First-principles data

At the PBEsol+DMFT level, VFe₄ (space group I4/mmm) shows a theoretical band gap E_g of 0.00 eV.